Calculated properties

- Ag2In5Sn (Cm), (010) surface, 4.8 Å film: HSEsol workfunction 4.13 eV
- Sc2ZrN3 (P-3m1), (11-20) surface, 9.5 Å thin film: PBEsol workfunction 2.52 eV
- Zr3CoBi (P2_1/m), (100) surface, 13.5 Å thin film: HSEsol workfunction 3.77 eV
- LaY5As6 (C2/m), (010) surface, 6.2 Å thin film: r2SCAN workfunction 3.85 eV
- Y5GaAl4 (P4/mmm), (110) surface, 5.0 Å film: r²SCAN+SOC workfunction 3.09 eV
- CaPdZn2Ge (Imm2), (100) surface, 4.1 Å thin film: PBEsol workfunction 3.93 eV
- Ni3Ge2 (R-3m), (0001) surface, 12.2 Å film: PBEsol workfunction 4.77 eV
- W5As4, (110)-oriented slab, about 14 Å thick, with bismuth in place of the outermost arsenic: rVV10 workfunction 4.16 eV
- TiNbSi (P-62m), (10-10) surface, 5.9 Å film: r²SCAN+D3(BJ) workfunction 3.93 eV
- Cu2Al (Cmcm), (001) surface, 8.5 Å film: WC workfunction 4.68 eV
- FePt2Au, (11-20)-oriented slab, about 8 Å thick, with lithium in place of the outermost gold: r2SCAN workfunction 4.35 eV
- Sc6MoAs2 (P-62m), (10-10) surface, 12.6 Å thin film: r2SCAN workfunction 2.80 eV
- FeRhS4 (P2_1/c), (010) surface, 5.5 Å thin film: r2SCAN workfunction 4.71 eV
- IrCo3Te8 (C2/m), nanosheet, 1L: PBEsol workfunction 4.74 eV
- VO2 (I4/m), (100) surface, 5.0 Å thin film: SOGGA workfunction 5.24 eV [experimental value: VO2 (P21/c): work function 4.81 eV]
- Sr2Fe2OSe2F2 (I4/mmm), (100) surface, 6.0 Å thin film: r2SCAN workfunction 4.01 eV
- NbMoSi (Pnma), (001) surface, 8.0 Å thin film: r²SCAN+rVV10 workfunction 4.57 eV
- YAgAl (P-6m2), (11-20) surface, 9.1 Å thin film: HSE12s (remark: doubtful: the cells may differ in a second way, such as a distortion that only some of them made, so their differences needn't come from the stated change) workfunction 3.83 eV
- Ba4Au3, (10-11) film, about 9 Å thick: TM workfunction 2.50 eV
- PtSi, (100)-oriented slab, about 8 Å thick, with germanium in place of the outermost silicon: rev-vdW-DF2 workfunction 4.95 eV
- HfTiVSe6 (Cm), sheet, 1 layer: vdW-DF-cx workfunction 5.62 eV
- La2PtAs2 (P6_3/mmc), (10-10) surface, 11.3 Å thin film: r2SCAN (remark: doubtful) workfunction 3.10 eV
- ordered Hf0.25Zr0.5Ti0.25N (C2/m), (010) surface, 7.9 Å thin film: AM05 workfunction 2.63 eV
- CaPd2Sn, (001) film, about 11 Å thick (on the ordered crystal's own axes): WC workfunction 2.93 eV